amorphous oxide with a metal composition of In:Ga:Zn = 3:1:1, In atom (bonded to 6 O; 2.91 Å from the defect) at interstitial H (charge +1; as a hydroxyl; nearest metals In at 2.5 Å, Ga at 2.6 Å, In at 2.7 Å, In at 2.7 Å and In at 2.8 Å) by r²SCAN (remark: not checked against measurements; a learned potential made the glass; without the cell's charged background, about 0.2 eV higher per unit of positive charge; with the core hole its sign may differ) => initial-state ΔBE(In 1s) vs. the In mean in the defect-free film 0.04 eV, change in the atom's initial-state In 1s binding energy on introducing the defect 0.17 eV
SiGe cluster model GeF₃-SiH₃ in the intermediate state of its Ge–Si bond-breaking reaction with OH⁻ in water, 3 further explicit waters, etchant at 1 mol/L, associative path; at this point: adduct by ωB97M-V/SMD//B3LYP-D4 => WBI of the Ge–Si bond to the leaving group 0.91, IAO net charge q(Ge) of the central atom 1.42 e, IAO-derived partial atomic charge on the Si being displaced 0.43 e, Ge–O Wiberg index for the newly created bond 0.72
system of two uncharged Cl atoms in free space, lowest state found, E(AB) − E(A) − E(B) by scalar-relativistic LDA (remark: not checked against measurements) => E_int at R = 0.45 Å 931.9 eV, E_int at R = 0.5 Å 697.6 eV, E_int at R = 0.6 Å 421.9 eV, E_int at R = 0.7 Å 275.3 eV, E_int at R = 0.8 Å 184.9 eV, E_int at R = 0.9 Å 120.1 eV
amorphous HfO2 with 6.7 OH per nm², reaction HfCl4 → HfCl3* + Cl* at a full inhibitor layer of ethanethiol (bound by EtSH + OH* → C2H5S* + H2O; 3.3 per nm²), 1.19 nm² cell by r2SCAN+rVV10 (remark: one patch of a glass that a learned potential made) => interatomic distance between the reacting hafnium and oxygen atoms at the transition state 2.14 Å, shorter reacting Cl-Hf distance at the transition state 2.53 Å, longer of the two Cl-Hf distances involved in the reaction at the transition state 3.07 Å
atomic Al adsorbed on Al-terminated θ-CuAl2(001) precovered with 2.7 dmap per nm², 1.83 nm² cell, dmap: 1-dimethylamino-2-propoxide by optB88-vdW//rev-vdW-DF2 (remark: the same calculation in rev-vdW-DF2 missed its lab check on clean surfaces; the surface itself rearranges; the search may have missed a lower arrangement of the layer) => ΔE_form vs. Al(s) 0.27 eV
clean (110) facet of W, reaction HfCp2Cl2 → Hf(C5H5)2Cl* + Cl* (HfCp2Cl2 = dichlorobis(cyclopentadienyl)hafnium) at a full inhibitor layer of acetylacetone (enol) (bound by Hacac → C5H7O2* + ½ H2; 2.7 per nm²), cell footprint 1.48 nm², gas pressure set to 10 Pa by transition-state theory on optB88-vdW//r2SCAN+rVV10 (remark: not checked against measurements; a product has no bond to the surface, and might desorb; other bonds change too; the inhibitors move aside, over an unknown barrier; the product can fall back, so it assumes a further step that takes 1 s; with estimated vibrations) => log10(r_net / s⁻¹) per site at 150 °C, competing reactions neglected -13.5, log10(r_net / s⁻¹) per site at 250 °C, competing reactions neglected -13.8, log10(r_net / s⁻¹) per site at 350 °C, competing reactions neglected -13.9
reaction Rh(cod)(Cp)* + H* → Rh(cod)* + CpH* on Rh(111), cod: 1,5-cyclooctadiene by harmonic transition-state theory on optB88-vdW//rev-vdW-DF2 (remark: the same calculation in rev-vdW-DF2 missed its lab check on barriers; the path may rise further; only an estimate, as no saddle converged) => base-10 logarithm of the per-site forward rate constant in s⁻¹ at 200 °C and unit coverages 2.8, base-10 logarithm of the per-site forward rate constant in s⁻¹ at 300 °C and unit coverages 4.5, base-10 logarithm of the per-site forward rate constant in s⁻¹ at 400 °C and unit coverages 5.7, log10 of the reverse rate coefficient in s⁻¹ per surface site at 300 °C, for unit coverages of the reacting species -8.2
dissociation of adsorbed cyclo[C(CH₃)CH₂CH₂CH₂CH] into cyclo[C(CH₃)CH₂CH₂CHCH]* and H* on Ir(111) by r2SCAN+rVV10//rev-vdW-DF2 (remark: the same calculation in rev-vdW-DF2 missed its lab check) => activation barrier relative to the adsorbed reactant 0.41 eV, ETS relative to the gas-phase reactant -1.34 eV